First-principles data

[transition-state theory on HSE06-D3(BJ)//r2SCAN+rVV10 with a ωB97M-V cluster correction] (0001) face of alpha-quartz SiO2 bearing 9.7 geminal silanols per square nanometer, etch step (*O)SiF3 + HF(g) + MeOH(g) → *OH + CH3OH(g) + SiF4(g) (HF breaking the last Si-O back bond, with MeOH as the proton's relay; once the site has reacted with 1 HF), 1.44 nm² supercell (remark: r2SCAN+rVV10 missed its lab check on barriers): log₁₀ of the surface reaction rate constant k (s⁻¹) from the adsorbed state at 25 °C = -10.4, log₁₀ of the surface reaction rate constant k (s⁻¹) from the adsorbed state at 250 °C = -1.8, log₁₀ of the surface reaction rate constant k (s⁻¹) from the adsorbed state at 600 °C = 2.8
[transition-state theory on HSE06-D3(BJ)//r2SCAN+rVV10] OH/NH-terminated β-Si3N4(0001) (6.0 OH/nm², 6.0 NH/nm²), etch step (*N)2(*NH)Si(OH) + HF(g) + NH3(g) → (*N)2SiF(OH)···*NH2 + NH3(g) (HF adding across the Si-N back bond (to *NH), with NH3 as the proton's relay), 1.50 nm² supercell (remark: r2SCAN+rVV10 missed its lab check on barriers; a higher saddle may lie on the way; a lower path may exist; a proton is already shared or passed in the adsorbed state; the products lie above the transition state; the saddle covers only a later part of the step; the surface is metastable, as it has a lower form): log₁₀ of the surface reaction rate constant k (s⁻¹) from the adsorbed state at 25 °C = -15.5, log₁₀ of the surface reaction rate constant k (s⁻¹) from the adsorbed state at 250 °C = -3.2, log₁₀ of the surface reaction rate constant k (s⁻¹) from the adsorbed state at 600 °C = 3.3